* substrate-free ZrO2 film 8 cation layers thick, cut parallel to the (110) plane of the monoclinic P21/c crystal, surface oxygen replaced by fluorine (2 F per O), 1 O exchanged per side per 39 Å²: r²SCAN+rVV10 (remark: not checked against measurements) change from the bulk in the spacing between cation layers 1 and 2 (counted from the surface, mean of both faces) -6.6 %, change from the bulk in the spacing between cation layers 2 and 3 (counted from the surface, mean of both faces) 2.9 %, change from the bulk in the spacing between cation layers 3 and 4 (counted from the surface, mean of both faces) -1.6 %, change from the bulk in the spacing between cation layers 4 and 5 (counted from the surface, mean of both faces) 1.2 %